First-principles data

Formula; Case; Theory; Remark; Electron injection barrier shift (positive = EWF increase) [eV]
interstitial H in a stack of orthorhombic Hf0.5Zr0.5O2 between TiN(111) electrodes with 5.6 more O per nm²; 2.6 Å inside the electrode from interface 1, 6.3×10¹³ per cm²; r2SCAN; "one site in one model; the oxide holds a little charge at the Fermi level; only its sign was checked against measurements"; 0.03
N in place of O in a stack of (010) monoclinic HfO2 between (110) Mo electrodes; 1.4 Å from the electrode's outer plane at interface 1, at a site bonded to 2 Hf + 2 Mo, 9.4×10¹³ per cm²; HSE06; "one site in one model; only its sign was checked against measurements"; 0.08
Cl_O in an amorphous-HfO2 stack with TaN(001) electrodes on both sides; 2.0 Å from the electrode's outer plane at interface 1, at a site bonded to 3 Hf + 1 Ta, 8.0×10¹³ per cm²; r2SCAN; "one site in one model; only its sign was checked against measurements"; -0.22
interstitial O in a stack of monoclinic ZrO2(010) between TiN(001) electrodes with 5.5 extra O per nm²; 2.4 Å inside the electrode from interface 1, 9.2×10¹³ per cm²; PBEsol; "one site in one model; the defect moves or rebonds away from this site; only its sign was checked against measurements"; -0.03
substitutional Si on the Ti site in the TiN(001)/m-HfO2(010)/TiN(001) metal–insulator–metal stack; in the electrode's outer plane at interface 1, at a site bonded to 5 N + 1 O, 9.4×10¹³ per cm²; r2SCAN; "one site in one model; only its sign was checked against measurements"; -0.09
interstitial O in a stack of monoclinic HfO2(010) between W(110) electrodes with 5.6 more O per nm²; 1.5 Å from the electrode's outer plane at interface 1, 9.4×10¹³ per cm²; HSE06; "one site in one model; only its sign was checked against measurements"; 0.04
C_O point defect in a-HfO2 sandwiched by Pt(111) contacts; 1.2 Å from the electrode's outer plane at interface 1, at a site bonded to 2 Hf + 1 Pt, 9.9×10¹³ per cm²; r2SCAN; "one site in one model; the defect moves or rebonds away from this site; includes another atom's leaving its site; includes a wider rearrangement of the stack; only its sign was checked against measurements"; 0.05
O on N's site in a stack of amorphous SiO2 between TiN(001) electrodes with 1.7 more O per nm²; 4.2 Å inside the electrode from interface 2, at a site bonded to 6 Ti, 8.6×10¹³ per cm²; HSE06; "one site in one model; only its sign was checked against measurements"; -0.02
interstitial O in a stack with an a-Al2O3 dielectric and W(110) top and bottom electrodes; 2.2 Å from the electrode's outer plane at interface 1, 8.8×10¹³ per cm²; PBEsol; "one site in one model; another form of the defect shifts it differently; includes a wider rearrangement of the stack; only its sign was checked against measurements"; 0.42
an O vacancy in a stack of amorphous Al2O3 between Ru(0001) electrodes; 3.5 Å from the electrode's outer plane at interface 1, in the amorphous Al2O3, at a site bonded to 3 Al, 10.5×10¹³ per cm²; LAK; "one site in one model; includes a wider rearrangement of the stack; only its sign was checked against measurements"; -0.21
silicon substituted for molybdenum in a stack of amorphous Al2O3 sandwiched between Mo(110) electrodes with 6.2 extra oxygen atoms per square nanometer; in the electrode's outer plane at interface 1, at a site bonded to 6 Mo + 3 O, 8.9×10¹³ per cm²; HSE06; "one site in one model; only its sign was checked against measurements"; 0.23
Ru vacancy in a stack of amorphous SiO2 between Ru(0001) electrodes with 1.1 more O per nm²; 4.2 Å inside the electrode from interface 1, at a site bonded to 12 Ru, 10.5×10¹³ per cm²; PBEsol; "one site in one model; only its sign was checked against measurements"; 0.00